{"formula": "Sr₆SeTe₅", "sg": "#12", "xc": "PET-OMAD-S (machine-learned potential)", "ΔEf [eV atom⁻¹]": -1.79}
{"formula": "ZrMoS₄", "sg": "#160", "xc": "r2SCAN+D3(BJ)", "ΔEf [eV atom⁻¹]": -1.27}
{"formula": "HfMo2Si6", "sg": "C222", "xc": "vdW-DF-C09", "ΔEf [eV atom⁻¹]": -0.51}
{"formula": "BaAg2SnS2Te2", "sg": "C2", "xc": "r2SCAN+SOC", "ΔEf [eV atom⁻¹]": -0.77}
{"formula": "Ta₂Ru₂RhCo₃", "sg": "#12", "xc": "OFR2", "ΔEf [eV atom⁻¹]": -0.22}
{"formula": "Ti4WCu3", "sg": "P4/mmm", "xc": "MACE-MPA-0 (machine-learned potential)", "ΔEf [eV atom⁻¹]": -0.06}
{"formula": "Zr₂TiRh₉", "sg": "#164", "xc": "DFT (PBEsol)", "ΔEf [eV atom⁻¹]": -0.67}
{"formula": "MgRh2In", "sg": "Fm-3m", "xc": "r2SCAN+rVV10", "ΔEf [eV atom⁻¹]": -0.59}
{"formula": "La₃NiAl₅", "sg": "#189", "xc": "SevenNet-0 (machine-learned potential)", "ΔEf [eV atom⁻¹]": -0.48}
{"formula": "VRh", "sg": "#221", "xc": "DFT-LDA", "ΔEf [eV atom⁻¹]": -0.13}
{"formula": "Ba₂MgIn₃", "sg": "#8", "xc": "DFT (PBEsol)", "ΔEf [eV atom⁻¹]": -0.45}
{"formula": "TaRu₂", "sg": "#187", "xc": "vdW-DF3-opt2", "ΔEf [eV atom⁻¹]": 0.04}
{"formula": "WTiRh₆", "sg": "#187", "xc": "DFT (PBEsol)", "ΔEf [eV atom⁻¹]": -0.48}
{"formula": "MgZnSn₂P₃Sb", "sg": "#1", "xc": "PBEsol+D3(BJ)", "ΔEf [eV atom⁻¹]": -0.13}
{"formula": "Rb2TiCl4Br2", "sg": "I4/mmm", "xc": "rSCAN", "remark": "doubtful: it includes the strain energy of another functional's geometry", "ΔEf [eV atom⁻¹]": -2.00}
{"formula": "Hf₆Se₅S", "sg": "#189", "xc": "HSE06 hybrid DFT", "ΔEf [eV atom⁻¹]": -1.26}
{"formula": "CoIn4", "sg": "I4/mmm", "xc": "AM05", "ΔEf [eV atom⁻¹]": 0.08}
{"formula": "AgHgPS₄", "sg": "#7", "xc": "rMS-RPBEl", "remark": "doubtful: it includes the strain energy of another functional's geometry", "ΔEf [eV atom⁻¹]": -0.11}
{"formula": "Rb₂V₂Br₃Cl₃", "sg": "#6", "xc": "r2SCAN meta-GGA", "remark": "not the ground state", "ΔEf [eV atom⁻¹]": -1.83}
{"formula": "Cs₂BaCd₂O₄", "sg": "#12", "xc": "HSE06 hybrid DFT", "ΔEf [eV atom⁻¹]": -1.41}
{"formula": "MgSc₂Pd₃", "sg": "#123", "xc": "PET-OMat-S (machine-learned potential)", "ΔEf [eV atom⁻¹]": -0.85}
{"formula": "PbGe9", "sg": "I-4m2", "xc": "r2SCAN meta-GGA", "ΔEf [eV atom⁻¹]": 0.08}
{"formula": "MnCo₅Ni₂", "sg": "#139", "xc": "r2SCAN+rVV10", "ΔEf [eV atom⁻¹]": -0.06}
{"formula": "CaCdGa3", "sg": "I-4m2", "xc": "AM05", "ΔEf [eV atom⁻¹]": -0.34}